Simulation summary

bare TiN(100) surface, one impact of a neutral 5 eV Cl atom, θ = 0°, impact parameters 1.08 Å to the topmost N and 1.12 Å to Ti 0.2 Å below the top, T = 0 K, depth z positive into the slab from the highest host atom, z < 0 above it
functional: r2SCAN molecular dynamics
remark: one trajectory, not a mean
lattice kinetic energy of the slab at time 1.3 fs: 0.00 eV
lattice kinetic energy of the slab at time 10.8 fs: 0.13 eV
lattice kinetic energy of the slab at time 20.3 fs: 0.41 eV
lattice kinetic energy of the slab at time 34.3 fs: 1.37 eV
lattice kinetic energy of the slab at time 58.7 fs: 1.81 eV
lattice kinetic energy of the slab at time 75.8 fs: 1.90 eV

Si(111)–CH3, one impact of a neutral 25 eV Ar atom, incident along the surface normal, path 1.03 Å from H at 2.3 Å above the top and 1.30 Å from H at 2.3 Å above the top, substrate at 0 K, depths relative to the highest host atom, positive downward
functional: r2SCAN molecular dynamics
remark: one trajectory, not a mean
lattice kinetic energy of the slab at time 416.4 fs: 5.03 eV

single free-standing layer of hexagonal BN, one impact of a neutral 25 eV Ar atom, θ = 0°, impact parameters 0.71 Å to the topmost B and 0.73 Å to the topmost N, T = 0 K, depth z positive into the slab from the highest host atom, z < 0 above it
functional: r2SCAN molecular dynamics
remark: one trajectory, not a mean
lattice kinetic energy of the slab at time 1.2 fs: 0.00 eV
lattice kinetic energy of the slab at time 7.1 fs: 0.00 eV
lattice kinetic energy of the slab at time 13 fs: 0.05 eV
lattice kinetic energy of the slab at time 20.4 fs: 2.18 eV
lattice kinetic energy of the slab at time 24.6 fs: 6.74 eV
lattice kinetic energy of the slab at time 42.6 fs: 10.40 eV

(2×1) O overlayer of 0.5 ML coverage on Mo(110), O in threefold hollows, one impact of a neutral 25 eV Ar atom, 0° incidence, targeted 0.1 Å from the highest atom, which is O, passing 0.10 Å from O 1.1 Å over the top and 1.65 Å from Mo level with the top, 0 K slab, z positive into the surface from the host's highest atom
functional: r2SCAN molecular dynamics
remark: one trajectory, not a mean
lattice kinetic energy of the slab at time 74.2 fs: 9.00 eV
lattice kinetic energy of the slab at time 97.6 fs: 7.13 eV
lattice kinetic energy of the slab at time 121.4 fs: 5.72 eV
lattice kinetic energy of the slab at time 145 fs: 7.76 eV
lattice kinetic energy of the slab at time 169.2 fs: 9.02 eV
lattice kinetic energy of the slab at time 209.4 fs: 13.60 eV

bare Ru(0001), one impact of a neutral 50 eV Ar atom, incident along the normal, on a line that passes 1.49 Å from Ru at the top and 1.54 Å from Ru at the top, slab at 0 K, depths below the host's highest atom, negative above it
functional: r2SCAN molecular dynamics
remark: one trajectory, not a mean
lattice kinetic energy of the slab at time 639.2 fs: 10.80 eV